Simulation summary

Crystal & Symmetry & Theory & Color coordinate L* & a* & CIELAB b* & Chroma (C*$_{ab}$) \\
\hline
NbCuSi2 & P4/nmm & r2SCAN meta-GGA & 78 & 0.00 & 2 & 2 \\
LaIr$_2$Al$_{10}$ & Cmcm, No. 63 & r2SCAN meta-GGA & 82 & -2 & 2 & 2 \\
Mg4Pt2GaSi & P-6m2 & r2SCAN meta-GGA & 76 & 3 & 5 & 6 \\
Ir$_3$Ga$_4$ & R$\bar{3}$m, No. 166 & r2SCAN meta-GGA & 76 & -3 & 2 & 4 \\
MgHf & P$\bar{3}$m1, No. 164 & r2SCAN meta-GGA & 84 & 0.00 & 4 & 4 \\
Y2Pd3Au2 & C2/m & r2SCAN meta-GGA & 73 & 2 & 4 & 4 \\
WMo$_3$ & Cmcm, No. 63 & r2SCAN meta-GGA & 81 & 1 & -1 & 1 \\
Sc4NiRu2In & R-3m & r2SCAN meta-GGA & 70 & -1 & -1 & 1 \\